* a Si dangling bond (backed by two Si and one O) near the interface of HfO2 on Si(001), 0.4 Å into the Si from interface 1, the upper (001) face of Si against HfO2, total charge 0, reaction: Si• + HCl → Si-Cl + H: r2SCAN (remark: one path at one site in one model; the released atom ends up bonded, not free; the start was held apart, and is no minimum; not checked against measurements) ΔEIS vs. DB⁰ + HCl(g) 0.99 eV